{"formula": "tetragonal BaAg₂Sn₂", "sg": "I4/mmm, No. 139", "xc": "r2SCAN meta-GGA", "percentage change in lattice constant a for a volume change of 1%": 0.36, "per cent change in c-axis length for a unit-cell volume change of 1 per cent": 0.29}
{"formula": "orthorhombic Sr₃SnSe₄", "sg": "Pmm2, No. 25", "xc": "r2SCAN+rVV10", "percentage change in lattice constant a for a volume change of 1%": 0.30, "percentage b-axis strain at 1% volumetric strain": 0.33, "per cent change in c-axis length for a unit-cell volume change of 1 per cent": 0.38}
{"formula": "CrB-type YGe", "xc": "r2SCAN meta-GGA", "percentage change in lattice constant a for a volume change of 1%": 0.27, "percentage b-axis strain at 1% volumetric strain": 0.35, "per cent change in c-axis length for a unit-cell volume change of 1 per cent": 0.38}
{"formula": "BaMoF6", "sg": "P-1", "xc": "r2SCAN+U", "percentage change in lattice constant a for a volume change of 1%": 0.29, "percentage b-axis strain at 1% volumetric strain": 0.39, "per cent change in c-axis length for a unit-cell volume change of 1 per cent": 0.35}